DFT results

theta-Al2O3 (C2/m), Hf on Al's site next to Mg on Al's site
functional: PBE0
binding energy for Hf_Al (q = +1) + Mg_Al (q = 0) ⇌ (Hf_Al–Mg_Al) (q = +1) (> 0 is attractive): 0.25 eV
binding energy for Hf_Al (q = +1) + Mg_Al (q = -1) ⇌ (Hf_Al–Mg_Al) (q = 0) (> 0 is attractive): 0.67 eV
binding energy for Hf_Al (q = 0) + Mg_Al (q = -1) ⇌ (Hf_Al–Mg_Al) (q = -1) (> 0 is attractive): 0.18 eV
binding energy for Hf_Al (q = -1) + Mg_Al (q = -1) ⇌ (Hf_Al–Mg_Al) (q = -2) (> 0 is attractive): -0.17 eV

BT2 (Pnma), V_O center, Wyckoff position 4c at (0.27, 0.25, 0.72), growth conditions giving the defect its lowest formation energy
functional: r2SCAN with HSE06 band edges
remark: further charges may be stable
defect formation energy at the valence band maximum (q = +2): -5.85 eV
defect formation energy at the valence band maximum (q = +1): -2.13 eV
defect formation energy at the valence band maximum (q = 0): 2.40 eV

lisiguangite (BiCuPtS3)
functional: r2SCAN meta-GGA
shortest Cu–S distance: 2.27 angstrom
shortest Pt–S distance: 2.34 angstrom
shortest Bi–S distance: 2.68 angstrom

Ta2FePtSn2 (I-42d), V_Fe center, optimal growth conditions for forming the defect
functional: r2SCAN with HSE06 band edges
remark: further charges may be stable
defect formation energy at the valence band maximum (q = +2): 1.39 eV
defect formation energy at the valence band maximum (q = +1): 2.44 eV
defect formation energy at the valence band maximum (q = 0): 3.56 eV
defect formation energy at the valence band maximum (q = -1): 4.79 eV

alpha-trisilicon tetranitride, O_i center, optimal growth conditions for forming the defect
functional: r2SCAN with HSE06 band edges
defect formation energy at the valence band maximum (q = +1): 4.43 eV
defect formation energy at the valence band maximum (q = 0): 5.43 eV
defect formation energy at the valence band maximum (q = -1): 8.28 eV
defect formation energy at the valence band maximum (q = -2): 10.72 eV

CuZn2AlS4 (I-42m), In on Zn's site, in the growth that favours it most
functional: r2SCAN with HSE06 band edges
defect formation energy at the valence band maximum (q = +1): -0.95 eV
defect formation energy at the valence band maximum (q = -1): 4.23 eV

CaZr2TeO8 (Cmmm), F_O center, Wyck. 4i, x/a = 0, y/b = 0.32, z/c = 0
functional: r2SCAN with HSE06 band edges
no. of unpaired e⁻ (charge +1): 0.00
no. of unpaired e⁻ (charge 0): 1
no. of unpaired e⁻ (charge -1): 0.00

elemental silicon, aluminum–vacancy pair moving on the silicon sublattice, singly negative
functional: RPA+ on r2SCAN's orbitals
remark: In r2SCAN, at the lowest form, the triplet lies only +0.06 eV from the closed shell before it relaxes, and it has a path only in the smaller cell; r2SCAN's gap at that k-point is only 0.49 eV in one structure, and the RPA is unsure at small gaps; this method missed its lab check
three-dimensional diffusion barrier: 1.63 eV

ZnBe3Te4 (P-43m), Zn vacancy
functional: r2SCAN with HSE06 band edges
remark: further charges may be stable
(1-/2-) CTL above the VBM: 0.90 eV
(1-/2-) CTL below the CBM: 1.81 eV

(10-11) Cs3Cr2Cl9 surface (P6_3/mmc), Cl-terminated, with Cs beneath
functional: r2SCAN+U+rVV10
filled surface-state level above E_v: 0.41 eV
energy of the lowest unoccupied surface state below the CBM: 0.25 eV
average surface stress (f_xx + f_yy)/2 (positive in tension): 0.0 N/m

Sr4IrO6 (R-3c)
functional: r2SCAN meta-GGA
theoretical minimum direct band gap: 0.20 eV

titanium(IV) oxide (P4_2/mnm), fluorine–vacancy pair moving on the oxygen sublattice, rutile, triply positive
functional: HSE06 hybrid DFT
remark: The guest and the vacancy have formal charges of one sign, so they may repel, and be kept together only by the definition
three-dimensional migration energy: 1.34 eV
maximum E_saddle among steps that move the dopant: 0.89 eV